{"compound": "wurtzite ZnO(10-10) face after fluorination to 11.9 F atoms per nm²", "system": "surface Zn atom (bonded to 2 O and 2 F, and to F of the adsorbate; 2.7 Å below the adsorbate-free surface's top heavy atom) beside reacted XeF2 (split into FXe (on O) and F (on Zn)), adsorbed at an areal density of 0.75/nm²", "method": "r2SCAN ΔSCF on r2SCAN+rVV10 geometries", "remark": "its lab check passed, but had no case like this; the surface is metastable, as it has a lower form; other products may be lower", "core-level Zn 2p3/2 binding-energy shift (relative to the substrate's own line) [eV]": 0.70, "initial-state part of the Zn 2p3/2 shift (relative to the substrate's own line) [eV]": 0.26, "final-state (screening) part of the Zn 2p3/2 shift (relative to the substrate's own line) [eV]": 0.44}